Compound, Case, Theory, Length of the new Co-O bond in the product [Å]
hydroxylated monoclinic HfO₂(1̄11) with 2.3 terminal and 2.3 bridging OH/nm², "reaction O-H* + CoCp(CO)2 → O-Co(CO)2* + CpH (first ligand exchange), surface cell area 1.31 nm²", r²SCAN+rVV10, 1.84